Simulation summary

MgZrN2 (space group #166) / WC / calculated smallest direct gap: 2.042 eV
GeSi3 (space group P3m1) / TPSS / calculated smallest direct gap: 0.739 eV
CdZnSeTe (space group #25), biaxially strained by +1% in the (001) plane / HSE06@PBE / calculated smallest direct gap: 1.529 eV
Ga4TeSeS2, sheet / BLYP / calculated smallest direct gap: 1.209 eV
P2S5 (space group Fdd2) / LAK / calculated smallest direct gap: 2.073 eV
BiSbI (space group #8) / HSE06@PBE / calculated smallest direct gap: 0.771 eV
Mg3ZnO4 (space group #47), uniaxial strain ε = -1% along [100] / HSE06@PBE / calculated smallest direct gap: 5.432 eV
Si2CN4 (space group #41), biaxially strained by -2.4% in the (001) plane / GFN1-xTB (tight binding) / calculated smallest direct gap: 4.107 eV
CsRbCl2 (space group #164) / B3PW91 / calculated smallest direct gap: 6.792 eV
CdHg2STe2 (space group #156) / r2SCANh (remark: doubtful: the run may have ended in a false, metastable or unconverged electronic or spin state) / calculated smallest direct gap: 0.245 eV
Ba2ZrTiO6 (space group #38), biaxially strained by +2% in the (100) plane / HSEsol / calculated smallest direct gap: 4.877 eV
HfZrSe4, sheet, +2% equibiaxial in-plane strain / HSE06@PBE / calculated smallest direct gap: 1.523 eV